Calculated properties

r2SCAN gives Na₅LiB₆O₁₂ (P1, triclinic) a formation energy of -2.38 eV per atom.
r2SCAN predicts that CaMnHf₂Se₆ (C2, monoclinic) has a formation energy of -1.55 eV per atom.
r2SCAN gives MgSi₅ (P2₁/m, monoclinic) a formation energy of 0.08 eV per atom.
r2SCAN predicts that TiVS₂ (P6₃/mmc, hexagonal) has a formation energy of -1.43 eV per atom.
r2SCAN+rVV10 gives Bi₂CrS₄ (P2₁/m, monoclinic) a formation energy of -0.60 eV per atom.
r2SCAN predicts that BaMgTaN₃ (P2₁/c, monoclinic) (spin-restricted) has a formation energy of -1.29 eV per atom.
r2SCAN+rVV10 gives Mg₂CrBi (P4mm, tetragonal) a formation energy of -0.13 eV per atom.
r2SCAN gives Ga₂MoO₆ (Pbcn, orthorhombic) a formation energy of -2.03 eV per atom.